GGA-PBEsol predicts that randomly located nickel vacancy defects (V_Ni) in nickel monosilicide (space group Pnma, no. 62) (Ni-site fraction 24%, overall site fraction 12.0/100) (remark: a cell changed shape, which a film might not allow) has a typical spacing from one nickel atom to the closest other nickel atom of 2.59 Å, a typical nearest-neighbor distance from Ni to Si of 2.26 Å and a typical spacing from one silicon atom to the closest other silicon atom of 2.56 Å.